Simulation summary

r²SCAN run on Nb2Be17 (R-3m, no. 166) finished: formation enthalpy = -0.2 eV/atom
r²SCAN run on LiMnIrH6 (F-43m, no. 216) finished: formation enthalpy = -0.3 eV/atom
diffusion Monte Carlo on cohesion (with LDA's fixed nodes, against r²SCAN+rVV10) run on RbSbS3 (P2_1, no. 4) finished: DMC correction to the cohesive energy = -0.10 eV/atom
r²SCAN run on FeCo4Al (C2/m) finished: largest site-resolved magnetic moment = 2.99 Bohr magnetons, μ_0M_s = 1.64 T, magnitude of the spin polarisation of the Fermi-level density of states = 60 %, lowest energy among non-FM spin configurations, referenced to FM = 59 meV per magnetic atom